DFT results

Within HSE06, Os4Te3Se5 in P1 is found to have a calculated VBM–CBM gap of 0.56 eV. MoZn2 in P63/mmc was studied in r2SCAN, where its logarithmic moment ω_log of the Eliashberg spectral function at the r2SCAN level equals 16.2 meV, its λ_L (clean limit, r2SCAN) equals 68 nm, its clean-limit coherence length (r2SCAN) equals 186 nm, its superconducting gap variation over the Fermi surface (r2SCAN) equals 37 % and its r2SCAN-calculated λ × mean-squared phonon energy equals 177 meV². trifluoramine (NF3) in #217 was studied in HSE06, where its calculated VBM–CBM gap equals 8.72 eV. Ti2TaSb in Ama2 was studied in r²SCAN+rVV10, where its net magnetization equals 0.41 μB per atom. Within r²SCAN+rVV10, In8As2Se9 in #143 is found to have a net magnetization of 0.00 μB per atom. Within r2SCAN, Zn2AsN3 in Cmc21 (temperature: 300) is found to have a r2SCAN-BTE phonon thermal conductivity at 300 K, maximised over all directions of 40.33 W/(m K), a r2SCAN-BTE orientationally averaged lattice thermal conductivity at 300 K in the isotopically pure limit of 39.38 W/(m K), a r2SCAN BTE 4ph share of heat-carrying phonon scattering at T = 300 K of 4.6 %, a cutoff MFP giving half of the total lattice thermal conductivity at 300 K by the BTE with the r2SCAN meta-GGA of 322.3 nm, a κ_L along a at 300 K (BTE, r2SCAN) of 35.86 W/(m K) and a phonon thermal conductivity along b at 300 K from r²SCAN Boltzmann transport calculations of 37.34 W/(m K). Within r²SCAN, for the best-conducting or the mean polarisation, Ti2InN MAX phase (remark: above a zero of ε1 at 0.75 eV that is too damped to count) is found to have a lowest plasmon energy (best-conducting or mean polarization) of 14.45 eV. a (103)-oriented WBe2 surface in #139 was studied in r2SCAN, where its specific surface energy equals 2.24 J/m^2. Within r2SCAN, TiIr in P4/mmm is found to have a net magnetization of 0.00 μB per atom. Within r2SCAN, Ga6Ge4O15 in P3 is found to have a cell volume per atom of 12.1 A^3/atom. Within r2SCAN, W23Si44Bi8As2 in #12 is found to have a net magnetization of 0.00 μB per atom. Within r²SCAN+U, at 0 K, by one route, MnGa3O6 in P1 is found to have a P_s of 101.3 μC cm⁻². The (11-20) surface of Cd4TeS3 in P3m1 was studied in r2SCAN, where its specific surface energy equals 0.29 J/m^2. LiAgMgGeTe4 in I-4 was studied in HSE06, where its calculated VBM–CBM gap equals 1.57 eV. Within r²SCAN+rVV10, sodium tin tribromide (NaSnBr3) in #161 is found to have a compression modulus of 13 GPa. Within Boltzmann equation in r²SCAN+rVV10, KScS2 in R-3m (temperature: 300, grain: 20) is found to have a mean κ_lat at T = 300 K obtained by solving the phonon Boltzmann equation with r2SCAN force constants of 6.85 W/(m K), a minimum over directions of the lattice thermal conductivity κ_l at 300 K from r2SCAN Boltzmann transport of 4.82 W/(m K), a ratio of maximum to minimum directional lattice thermal conductivity at 300 K from the Boltzmann transport equation with the r2SCAN functional of 1.63, a mean phonon Γ/ω at 300 K (r2SCAN BTE) of 1.27 %, an off-diagonal share of the lattice thermal conductivity at 300 K from r2SCAN Boltzmann transport of 1.95 % and an average lattice thermal conductivity at 300 K for a grain size of 20 nm (r2SCAN+rVV10) of 3.6 W/(m K). Within r2SCAN, InAlS3 in #169 is found to have a compression modulus of 32 GPa. Within r²SCAN+U, Sr4HgMn2O9 in #150 is found to have a largest atomic magnetic moment of 2.58 μ_B, a μ_0M_s of 0.00 T and an energy advantage of parallel spin alignment over the best alternative arrangement of -11 meV per magnetic atom. Mn2TiO6 in #12 was studied in r2SCAN, where its crystallographic density D_x equals 4.62 g cm⁻³, its energy relative to the most stable decomposition products equals 24 meV/atom and its atomisation energy per atom equals 5.56 eV/atom. Within r2SCAN, a (112)-oriented PdZn3 surface in #139 is found to have a specific surface energy of 1.14 J/m^2. Within r2SCAN, a (011)-oriented thallium mononitrate-III surface is found to have a specific surface energy of 0.17 J/m^2. PbZnTe2 in #160 (temperature: 300) was studied in derived from AMSET without the carriers' screening of phonons (r²SCAN's bands fitted to HSE06's, with spin-orbit coupling), and from the phonons' Boltzmann equation (r²SCAN+rVV10), where its peak p-type ZT at 600 K with the lattice thermal conductivity scaled from 300 K equals 0.29. ordered BaAlSn0.25Si0.75 in #187 was studied in r²SCAN+rVV10, where its net magnetization equals 0.00 μB per atom. CsAuSiTe3 in #198 was studied in r²SCAN+rVV10, where its crystallographic density D_x equals 5.73 g cm⁻³, its energy relative to the most stable decomposition products equals 90 meV/atom and its atomisation energy per atom equals 3.21 eV/atom.